Simulation summary

* HfSiO4 in I41/amd, B on Si's site next to Ti on Hf's site, charge 0, spin 1/2, about Cs symmetry, nucleus: Si with 4 O at 1.62 to 1.64 Å, 3.14 Å from the atom with the most spin: r²SCAN on HSE06 geometries (remark: a lower, rearranged state exists; the isotropic part lacks core polarization) Fermi-contact hyperfine coupling a for silicon-29 2.22 MHz, anisotropic ²⁹Si hyperfine constant b (A∥ = a + 2b) -0.38 MHz
* hexafluorobutadiene adsorbed on bare bixbyite Y2O3(111), coverage 0.52 per nm², intact: r²SCAN+rVV10 (remark: not checked against measurements; at best metastable, as a reacted form is lower in r2SCAN+rVV10) Ead (negative values indicate attraction to the surface) -2.97 eV